Calculated properties

a single Co adatom on two layers of pseudomorphic Co on Cu(100) was studied in RPBE (remark: the same calculation in r2SCAN+rVV10 missed its lab check on metal adatoms; the added element's arrangement is assumed), where its adsorption energy from the free atom (negative if bound) equals -3.681 eV.
the reaction cyclo[CCH2CH2CHCCHCH2CH]* + O* → cyclo[CCCH2CH2CCHCH2CH]* + OH* on Ir(111) was studied in harmonic transition-state theory on optB88-vdW//rev-vdW-DF2 (remark: the same calculation in rev-vdW-DF2 missed its lab check on barriers), where its log10 of the forward rate constant in s⁻¹ (200 °C, per site at unit coverages) equals -0.4, its log10 of the forward rate constant in s⁻¹ (300 °C, per site at unit coverages) equals 2.0, its log10 of the forward rate constant in s⁻¹ (400 °C, per site at unit coverages) equals 3.7 and its log10 of the backward rate constant in s⁻¹ (300 °C, per site at unit coverages) equals 1.9.
Within r²SCAN, Ag_i in Ti2CN [No. 141] (an ordered alloy) (remark: not checked against measurements; it pushes an atom of C off its site) is found to have a solution energy (against bulk Ag) of 10.94 eV.
Within HSE, one H trapped in an O vacancy in amorphous InGaZnO4 (mean over 5 sites with 2 Ga + 1 Zn around the site, Fermi level at the conduction band minimum, against ½O2 and ½H2) (remark: a learned potential made the glass; not checked against measurements) is found to have a formation energy (charge +1) of 3.06 eV.
The reaction triazole → C2H2N3* + H* (by N-H scission, opening one of the surface's Si-N bonds; triazole = 1,2,4-triazole) on amorphous Si3N4 with surface densities of 4.3 NH2 and 4.3 NH per nm² (1.16 nm² cell, gas at 10 Pa) was studied in transition-state theory on optB88-vdW//r2SCAN+rVV10 (remark: r2SCAN+rVV10 missed its lab check on sticking probabilities; a lower path may exist; an unconfirmed saddle; its edge-sharing tetrahedra may be unusually reactive; one patch of a glass that a learned potential made; the slab has a lower form; with estimated vibrations), where its Arrhenius activation energy of the reaction from the adsorbed state (250 °C) equals 0.89 eV, its log10 of the rate constant of the reaction from the adsorbed state in s⁻¹ (250 °C) equals 3.8, its log10 of the reverse rate constant in s⁻¹ (250 °C) equals 5.6 and its log10 of the forward rate per site in s⁻¹, ignoring the reverse reaction (250 °C) equals 1.0.
Within G0W0@r2SCAN + r2SCAN relaxation energies, As_In in indium aluminum nitride InAl7N8 [No. 8] (an ordered alloy) (remark: the host's gap may be too narrow; not converged with the cell's size; not checked against measurements) is found to have a transition level above valence band (+2/0) of 3.45 eV.
Within B2GP-PLYP-D3(BJ)//ωB97X-D3(BJ), the gas-phase ion-pair formation e⁻ + SeCl(NEtMe) → SeCl⁻ + NEtMe⁺ (rearranged) + e⁻ (remark: not checked against measurements) is found to have a thermochemical threshold energy at 0 K of 5.14 eV.
Within collision-limit rate theory on ωB97M-V//ωB97X-D3(BJ), the gas-phase protolysis CuCl + (CH3)2NNH2 → Cu(CH3N(CH3)NH) + HCl (remark: this method missed its lab check on rates; no saddle was found, and the real rate may be far lower; the pair may be trapped as a complex) is found to have a log10 of an upper bound on the rate constant in cm³ molecule⁻¹ s⁻¹ (100 °C, high-pressure limit) of -27.2, a log10 of an upper bound on the rate constant in cm³ molecule⁻¹ s⁻¹ (200 °C, high-pressure limit) of -23.5, a log10 of an upper bound on the rate constant in cm³ molecule⁻¹ s⁻¹ (300 °C, high-pressure limit) of -21.1 and a log10 of an upper bound on the rate constant in cm³ molecule⁻¹ s⁻¹ (400 °C, high-pressure limit) of -19.4.